Simulation summary

With one-shot HSE06 on r2SCAN+rVV10 orbitals and geometries, we obtain for a slab model of the orthorhombic Pca21 HfO2 (001) surface (free-standing, 6 cation layers) (polar axis c, each side gains 1 HCl for every 26 Å² cell, face names follow the film's polarization when cut) (remark: not checked against measurements; the film left that phase as it relaxed, and what it became depends on the search) a slab energy in excess of the bulk crystal and free HCl at 0 K, divided by the total area of both surfaces of 0.271 J/m2 and an E − E_ref (ref.: bulk monoclinic P21/c with isolated HCl at 0 K) of 145.8 meV per cation.
With one-shot HSE06 on r2SCAN+rVV10 orbitals and geometries, we obtain for a free-standing (011) film of 8 cation layers cut from polar orthorhombic (Pca21) ZrO2 (polar axis c, with 1 × (O replaced by 2 F) on each face per 38 Å² cell, faces named by its polarization as cut) (remark: not checked against measurements; the film left that phase as it relaxed, and what it became depends on the search) a surface excess energy per unit area, averaged over the top and bottom surfaces and referenced to the crystal and free HF and H2O at 0 K of 0.309 J/m2 and an energy with respect to the bulk monoclinic (P21/c) phase and isolated HF and H2O molecules at 0 K of 153.7 meV per cation.
Calculations on a slab model of the orthorhombic Pca21 Hf0.5Zr0.5O2 (011) surface (free-standing, 8 cation layers) (polar axis c, Hf and Zr in alternate planes, with 1 × (3 O replaced by 2 N) on each face per 37 Å² cell) with HSE06 on r2SCAN+rVV10 geometries (remark: not checked against measurements; includes the effect of the field from its faces' net charge) yield a surface excess energy per unit area, averaged over the top and bottom surfaces and referenced to the crystal and free NH3 and H2O at 0 K of 3.193 J/m2 and an energy with respect to the bulk monoclinic (P21/c) phase and isolated NH3 and H2O molecules at 0 K of 1000.1 meV per cation.